First-principles data

tetragonal Np (neptunium) (P4/nmm, no. 129), (100) facet, 11.4 Å slab by r²SCAN → surface formation energy 1.9 J m-2
Cs2KInCl6 (Fm-3m), (110) surface, 7.7 Å film by HSE06 → ionisation energy 7.4 eV
trigonal SrCaCu₂P₂ (P3̄m1, no. 164) by GGA-PBEsol (remark: doubtful: it relaxed to a cell whose proportions differ from the given one's by over 8%) → DOS within ~0.4 eV of EF 0.190 states/eV per atom
tetragonal TaIr₂Cu (100) surface (I4/mmm, no. 139), 5.9 Å slab by GGA-PBEsol → DOS within ~0.2 eV of EF 0.779 states/eV per atom
tetragonal Ti₃Ag (P4/nmm, no. 129), silver-site gold (AuAg), 1 in every 8 substituted by GGA-PBEsol → DOS within ~0.4 eV of EF 1.149 states/eV per atom
rhombohedral Pt₂CuIn₄ (112̄0) surface (R3̄m, no. 166), 8.6 Å slab by r²SCAN → DOS within ~0.2 eV of EF 0.417 states/eV per atom
monoclinic Si₄CSn₃ (Cm, no. 8) by LDA → V/N 20 A^3/atom
monoclinic Ba₅As₂ (C2/c, no. 15), barium-site strontium (SrBa) (4-fold site), 10% Sr-doped by r²SCAN → DOS within ~0.4 eV of EF 0.834 states/eV per atom